Q: What does harmonic transition-state theory on optB88-vdW//rev-vdW-DF2 give for the reaction Ir(cod)(Cp)* + O* → Ir(cod)* + cyclo[CH(O)CHCHCHCH]* on Ir(211) (cod: 1,5-cyclooctadiene) (remark: the same calculation in rev-vdW-DF2 missed its lab check on barriers; the saddle is only one stage's, and another may be higher; the barrier may be far too high, as the path may not begin at the reactant's lowest pose; DFT didn't follow the whole path)?
A: The log10 of the backward rate constant in s⁻¹ (300 °C, per site at unit coverages) is -18.8.

Task: estimate the LAK on r2SCAN geometries result for an O atom (bonded to 3 Ga; 3.94 Å from the defect) at interstitial H (charge -1; as a hydroxyl; nearest metals Zn at 2.5 Å, Ga at 2.5 Å, Zn at 2.6 Å, Ga at 2.8 Å and Ga at 3.0 Å) in a-GaZnO (Ga:Zn = 5:1) (remark: such values missed their lab check; a learned potential made the glass; metals trap two of the electrons).
Answer: quadrupole coupling C_Q of ¹⁷O 6.04 MHz

Q: What does PBEsol on HSE06 geometries give for a Mn_Ga-Ge_Ga pair in GaN (charge 0, spin 5/2, about C1 symmetry, nucleus: Ga with 4 N at 1.90 to 1.96 Å, 3.18 Å from the atom with the most spin) (remark: the isotropic part lacks core polarization)?
A: The isotropic ⁶⁹Ga hyperfine coupling a is 12.4 MHz and the axial ⁶⁹Ga hyperfine coupling b (A∥ = a + 2b) is 0.62 MHz.

Q: What does HSE06 (relaxed in HSE06) give for interstitial H in amorphous In-Sn oxide (In:Sn = 5:1) (mean over sites) (remark: a learned potential made the glass; not checked against measurements; some of its traps are shallow in r2SCAN, and may ionise in a larger cell)?
A: The energy as a hydroxyl beside two trapped electrons less that as a hydride (charge -1) is -0.60 eV.

Task: estimate the r²SCAN result for an In atom (bonded to 5 O and 1 H; to 5 O without the defect; 2.01 Å from the defect) at an O vacancy holding one H (charge -1; as H on metal; the missing O was bonded to 1 In and 2 Ga; nearest metals Ga at 1.6 Å, In at 1.7 Å, Ga at 2.2 Å, Ga at 3.3 Å and In at 3.4 Å) in a-InGaO (In:Ga = 1:5) (remark: such values missed their lab check, which had only other elements; a learned potential made the glass; metals trap two of the electrons, and in HSE06 such forms are almost never as stable as charge +1; includes a lasting rearrangement of the glass).
Answer: quadrupole coupling C_Q of ¹¹⁵In 62 MHz and field-gradient asymmetry η 0.43

Q: What does HSE06 ΔSCF on r2SCAN+rVV10 geometries give for a Ta atom (bonded to 5 Cl, and to O of the surface) of intact adsorbed TaCl5 on bare anatase TiO2(101) (coverage 0.86 per nm²) (remark: not checked against measurements; less sure for a transition metal in a compound)?
A: The core-level Ta 4f7/2 binding-energy shift (relative to Ta bonded to 5 Cl in gaseous TaCl5) is -1.48 eV.

Task: estimate the harmonic transition-state theory on r2SCAN+rVV10//rev-vdW-DF2 result for the step AlH(CH3)2* → Al(CH3)2* + H* on Cp-precovered Al3Sc(111) (Al/Sc termination, 3.0 Cp nm⁻²) (slab area 2.03 × 10⁻¹⁴ cm² per cell) (remark: the same calculation in rev-vdW-DF2 missed its lab check on clean surfaces' barriers; the surface itself rearranges; may include a further rebuilding of the surface).
Answer: log10 of the forward rate constant in s⁻¹ (200 °C) 12.8, log10 of the forward rate constant in s⁻¹ (300 °C) 12.8, log10 of the forward rate constant in s⁻¹ (400 °C) 12.8, log10 of the backward rate constant in s⁻¹ (300 °C, per site at unit coverages) 10.2 and log10 of the reaction probability per collision from the gas (300 °C, if the layer doesn't block it) 0.0

Q: What does r2SCAN+rVV10 with HSE06 band edges give for W on Pb's site in galena (PbS) (Fm-3m) (remark: a charge may not be stable; such peaks were too low in GaN; this method missed its lab check on levels)?
A: The emission peak if radiative (electron capture at charge +4) is 0.27 eV.

Task: estimate the LAK on r2SCAN geometries result for an In atom (bonded to 4 O; to 5 O without the defect; 2.80 Å from the defect) at an O vacancy (charge 0; the missing O was bonded to 3 In and 1 Ga; nearest metals In at 1.7 Å, In at 2.3 Å, Ga at 2.5 Å, Ga at 2.8 Å and In at 2.8 Å) in a-In–Ga–Zn–O with cation ratio In:Ga:Zn = 2:3:1 (remark: such values missed their lab check, which had only other elements; a learned potential made the glass).
Answer: quadrupole coupling C_Q of ¹¹⁵In -179 MHz

Task: estimate the B3LYP-D4/C-PCM result for the second transition state in the aqueous cleavage of the Si-O bond of Si(OH)3-OH by water (helped by ethylenediamine) (3 further explicit waters, etchant at 1 mol/L, associative path; at this point: Si-O breaks and 2 H transfers).
Answer: Si-O distance (bond to the leaving group) 2.178 Å and magnitude of the imaginary frequency 784 cm-1

Task: estimate the RPBE on rescaled r2SCAN geometries result for one additional N atom incorporated in an amorphous Ta75Si25 matrix (single cell, lowest-energy configuration, local environment Ta (2.11, 2.14, 2.15, 2.18, 2.22, 2.32 Å), no ZPE) (remark: not checked against measurements; a learned potential made the glass).
Answer: solution energy at the most stable site (per atom, from N2 gas) -2.42 eV

Task: estimate the LAK on r2SCAN geometries result for wurtzite-phase CdSe (P6_3mc) with an In concentration of 2.4×10²⁰ cm⁻³ (1.39% of the Cd sites) (periodically arranged neutral impurities, cell dimensions from r2SCAN+rVV10 for the undoped crystal, no spin-orbit interaction) (remark: not checked against measurements).
Answer: Fermi level above the conduction band edge 0.720 eV

Task: estimate the binary-encounter-Bethe (BEB) theory on G0W0 levels//ωB97X-D3(BJ) result for gaseous NiBr2 (name: nickel dibromide) (remark: not checked against measurements).
Answer: peak total electron-impact ionization cross section 11.2 Å² and electron energy at the peak of the ionization cross section 70 eV

Task: estimate the LAK on r2SCAN geometries result for an In atom (bonded to 5 O; to 6 O without the defect; 2.56 Å from the defect) at an O vacancy holding one H (charge +1; as H on metal; the missing O was bonded to 4 In; nearest metals In at 2.2 Å, In at 2.2 Å, In at 2.5 Å, In at 2.6 Å and Ga at 3.6 Å) in amorphous In-Ga oxide (In:Ga = 2:1) (remark: such values missed their lab check, which had only other elements; a learned potential made the glass).
Answer: quadrupole coupling C_Q of ¹¹⁵In 323 MHz

Q: What does LAK on r2SCAN geometries give for an O atom (neighbours Zn at 1.86 Å (which has 4 O), Ga at 1.86 Å (5 O), Ga at 1.88 Å (3 O); 3.26 Å from the defect) at an O vacancy holding one H (charge 0; as H on metal; the missing O was bonded to 2 Ga and 1 Zn; nearest metals Ga at 1.8 Å, Ga at 1.9 Å, Zn at 2.1 Å, Zn at 3.5 Å and In at 3.7 Å) in a-In–Ga–Zn–O with cation ratio In:Ga:Zn = 1:4:1 (remark: a learned potential made the glass; it may ionize in a larger cell; this form is never the stable one in HSE06)?
A: The net s spin on the atom (in its PAW sphere) is 0.008 electrons and the net p spin on the atom (in its PAW sphere) is 0.055 electrons.

Task: estimate the r²SCAN result for a freestanding (001) thin film (t = 2.98 nm) of TiSi2 (Fddd, no. 70) (a < b < c, 14 atomic layers thick, ordered F adlayer on the top surface at 5.1 atoms/nm²) (remark: this method missed its lab check on elements' work functions).
Answer: work function (mean of the top and bottom faces) 4.68 eV

Q: What does ωB97M-V/SMD//B3LYP-D4 give for water-induced Si–O bond scission in aqueous Si(OH)2F-OSiH3 (a molecular model of SiO2) (in neat water with 2 additional explicit waters, associative route) (remark: this method missed its lab check; the change with temperature is unreliable)?
A: The Gibbs energy barrier at 80 °C (largest rise from the reactants or any minimum reached first) is 73.1 kJ/mol, the log10 of the Eyring rate per bond in s⁻¹ (80 °C, in pure water) is 2.0, the Gibbs energy barrier at 160 °C (largest rise from the reactants or any minimum reached first) is 89.0 kJ/mol and the log10 of the Eyring rate per bond in s⁻¹ (160 °C, in pure water) is 2.2.

Task: estimate the r2SCAN ΔSCF on r2SCAN+rVV10 geometries result for a C atom (in CH3O; bonded to 3 H and O) of reacted SiPh(OMe)3 (split into C8H11O2Si (on O) and CH3O (on Si)) on amorphous SiO2 after drying, with 1.4 free OH/nm² and exposed, strained Si centers (θ = 0.69 nm⁻²) (remark: not checked against measurements; one small patch, and a learned potential made the glass; the surface is metastable, as it has a lower form; other products may be lower).
Answer: initial-state part of the C 1s shift (relative to C bonded to 3 H and O in gaseous SiPh(OMe)3) 0.07 eV

Q: What does optB86b-vdW on r2SCAN geometries give for interstitial Cd in TaN (P-62m) (remark: not checked against measurements; may not be converged with the cell's size; it pushes an atom of N off its site)?
A: The solution energy (against bulk Cd) is 11.13 eV.

Task: estimate the r2SCAN+rVV10//rev-vdW-DF2 result for the reaction Si3H8* → SiH3SiH2SiH2* + H* on Ni/Si-terminated NiSi(010) (axes b < a < c) (remark: not checked against measurements; an adsorbate has partly split).
Answer: reaction energy (each species adsorbed separately) -1.24 eV

Q: What does r2SCAN+rVV10//rev-vdW-DF2 give for Mo(CO)6(ads) → Mo(CO)5(ads) + CO(ads) on Mo(321) (remark: the same calculation in rev-vdW-DF2 missed its lab check; the top lies below the separated reactants or products)?
A: The activation barrier from the adsorbed reactant is -0.01 eV and the energy of the transition state relative to the gas-phase reactant is -5.97 eV.

Q: What does r2SCAN with semicore states give for an O atom (bonded to 1 In and 3 Zn at 1.93 to 2.20 Å) in a-InZnO (In:Zn = 1:2) (pristine, quenched model 7) (remark: such values missed their lab check; a learned potential made the glass)?
A: The quadrupole coupling C_Q of ¹⁷O is 1.15 MHz.

Task: estimate the PW6B95-D3(BJ)//ωB97X-D3(BJ) result for the gas-phase silylation reaction NbBr5 + Si2Cl6 → Nb(SiCl3)Br4 + SiBrCl3 (remark: not checked against measurements; an atom bridges the metal and another atom in the product).
Answer: reaction enthalpy at 298 K 5.7 kJ/mol

Task: estimate the r2SCAN+rVV10 result for a bilayer of HfSSe (Se-Hf-S from the bottom) on GaSe sliding from AbbA BcA to AbbA CaB stacking (stacking order: bottom → top, anions: uppercase, in-plane lattices: strained to match) (remark: not checked against measurements; the shear stress is rough).
Answer: peak interlayer shear stress (out of AbbA BcA stacking) 332 MPa